HSE06 on r2SCAN geometries gives an O atom (bonded to 1 In, 1 Ga and 1 Zn; 3.76 Å from the defect) at an O vacancy (charge 0; the missing O was bonded to 2 In and 2 Zn; nearest metals In at 1.5 Å, Zn at 2.3 Å, In at 2.3 Å, Zn at 3.3 Å and Ga at 3.4 Å) in low-density amorphous InGaZnO4 (5.24 g/cm³) (remark: such values missed their lab check; a learned potential made the glass) a quadrupole coupling C_Q of ¹⁷O of 4.89 MHz. r2SCAN with semicore states gives an O atom (bonded to 4 Zn at 1.95 to 2.09 Å) in amorphous gallium zinc oxide with an atomic Ga:Zn ratio of 1:2 (pristine structure from quench run 2) (remark: such values missed their lab check; a learned potential made the glass) a quadrupole coupling C_Q of ¹⁷O of -1.83 MHz. LAK on r2SCAN geometries gives an O atom (bonded to 3 Ga; 3.12 Å from the defect) at an O vacancy holding one H (charge -1; as H on metal; the missing O was bonded to 3 Ga; nearest metals Ga at 1.3 Å, Ga at 1.6 Å, Ga at 2.6 Å, Ga at 3.5 Å and Ga at 3.5 Å) in am-Ga2O3 (remark: such values missed their lab check; a learned potential made the glass; metals trap two of the electrons, and in HSE06 such forms are almost never as stable as charge +1) a quadrupole coupling C_Q of ¹⁷O of 4.51 MHz. r²SCAN gives an O atom (bonded to 1 In, 1 Ga and 2 Zn; 2.84 Å from the defect) at an O vacancy holding one H (charge +1; as H on metal; the missing O was bonded to 1 Ga and 2 Zn; nearest metals Ga at 1.8 Å, Zn at 2.0 Å, Zn at 2.5 Å, Zn at 3.5 Å and Zn at 3.7 Å) in amorphous In-Ga-Zn-O (In:Ga:Zn = 1:1:2) (remark: such values missed their lab check; a learned potential made the glass) a quadrupole coupling C_Q of ¹⁷O of -3.08 MHz and a field-gradient asymmetry η of 0.17. r²SCAN gives an O atom (bonded to 2 In and 1 Ga at 1.88 to 2.22 Å) in amorphous In-Ga-Zn oxide (In:Ga:Zn = 4:2:3) (defect-free, quenched sample 3) (remark: such values missed their lab check; a learned potential made the glass) a quadrupole coupling C_Q of ¹⁷O of 2.80 MHz and a field-gradient asymmetry η of 0.80. r²SCAN predicts that an O atom (bonded to 4 Zn; 2.89 Å from the defect) at an O vacancy holding one H (charge -1; as H on metal; the missing O was bonded to 4 Zn; nearest metals Zn at 1.7 Å, Zn at 2.1 Å, Zn at 2.2 Å, Zn at 2.7 Å and Ga at 3.1 Å) in amorphous gallium zinc oxide with an atomic Ga:Zn ratio of 1:5 (remark: such values missed their lab check; a learned potential made the glass; it may ionize in a larger cell; metals trap two of the electrons, and in HSE06 such forms are almost never as stable as charge +1) has a quadrupole coupling C_Q of ¹⁷O of 2.63 MHz and a field-gradient asymmetry η of 0.60. LAK on r2SCAN geometries predicts that an O atom (of a hydroxyl; neighbours In at 2.14 Å (which has 5 O), In at 2.20 Å (6 O), Zn at 2.47 Å (5 O); H at 0.994 Å; 0.99 Å from the defect) at interstitial H (charge +1; as a hydroxyl; nearest metals In at 2.5 Å, In at 2.7 Å, In at 2.7 Å, Zn at 2.8 Å and Zn at 3.0 Å) in amorphous In-Ga-Zn-O (In:Ga:Zn = 5:1:6) (remark: such values missed their lab check; a learned potential made the glass) has a quadrupole coupling C_Q of ¹⁷O of -4.74 MHz and a field-gradient asymmetry η of 0.67. r2SCAN with semicore states predicts that an O atom (bonded to 2 In and 1 Ga at 1.80 to 2.14 Å) in amorphous In-Ga-Zn-O (In:Ga:Zn = 2:1:1) (pristine structure from quench run 2) (remark: such values missed their lab check; a learned potential made the glass) has a quadrupole coupling C_Q of ¹⁷O of 4.74 MHz.